Computed values

bare Ru(0001), surface Ru atom (bonded to 9 Ru, and to N and C of the adsorbate; 0.1 Å above the adsorbate-free surface's top heavy atom) beside intact adsorbed imidazole, coverage 0.99 per nm² | RPBE ΔSCF on r²SCAN+rVV10 geometries (remark: its lab check passed, but had no case like this) | Ru 3d5/2 core-electron binding energy (CEBE) from EF on a scale anchored to one measured line: 279.82 eV | EB(Ru 3d5/2) − EB(substrate Ru 3d5/2): -0.18 eV
clean RuAl(110) surface, surface Ru atom (bonded to 6 Al and 4 Ru, and to C of the adsorbate; 0.1 Å above the adsorbate-free surface's top heavy atom; one of 2 alike) beside reacted ZnMe2 (split into CH3Zn (on Ru) and CH3 (on Al and Ru)), surface coverage 1.00 nm⁻² | RPBE ΔSCF on r²SCAN+rVV10 geometries (remark: its lab check passed, but had no case like this; its calibration, in a metal, may not carry over; other products may be lower) | Ru 3d5/2 core-electron binding energy (CEBE) from EF on a scale anchored to one measured line: 278.79 eV